Calculated properties

[MS-B86bl] hexagonal yttrium disilicide, substitutional Ca on the Y site, substitution level 1/8 (remark: doubtful: it includes the strain energy of another functional's geometry): substitutional energy = 0.88 eV